Computed values

Ta2NbSnTe4Se4, 2D form by DFT (PBEsol) (remark: doubtful: it includes the strain energy of another functional's geometry) → energy of mixing from TaNbTe2Se2 and TaSnTe2Se2 as such sheets 36.53 meV/atom